Calculated properties

PBEsol ΔSCF on r²SCAN geometries gives Cd on Ga's site next to interstitial Ga in wurtzite GaN [P63mc] (charge 0, atom: Cd with 4 N at 2.12 to 2.29 Å and 1 Ga at 2.71 Å, part of the defect) (remark: such values missed their lab check, which had only other elements) a Cd 3d core-level shift with respect to Cd_Ga in the -1 charge state of 0.94 eV.

r²SCAN ΔSCF predicts that Hf on Cd's site in zinc-blende CdTe [F-43m] (charge +2, atom: Cd with 4 Te at 2.81 to 2.98 Å, 4.7 Å from the defect) (remark: such values missed their lab check, which had only other elements) has a binding-energy shift of the Cd 3d photoemission peak from its position in the defect-free material of 0.57 eV, an initial-state contribution to the Cd 3d core-level shift relative to the perfect crystal of 0.58 eV and a screening contribution to the Cd 3d binding-energy shift with respect to the pristine crystal of -0.01 eV.

r²SCAN ΔSCF gives v_P–Cd_Ga in zinc-blende GaP [F-43m, #216] (charge +2, atom: Cd with 3 P at 2.45 Å, part of the defect) (remark: such values missed their lab check, which had only other elements; one k-point can split like atoms by about 0.3 eV) a Cd 3d core-level shift with respect to Cd_Ga in the -1 charge state of 1.48 eV, a Cd 3d initial-state CLS vs. Cd_Ga (q = -1) of 1.34 eV and a final-state contribution to the Cd 3d core-level shift relative to Cd on the Ga site in charge state -1 of 0.14 eV.